HISS gives neutral antisite Hg on the Ni sublattice in cubic NiHg4 [Im-3m] (25-atom supercell) a density of states within about 0.4 eV of the Fermi level of 0.199 states/eV per atom. HSE12s predicts that the (11-20) surface plane of rhombohedral BaPdGe2 [R-3m] (12.8 Å thick layer) has a work function of 3.36 eV.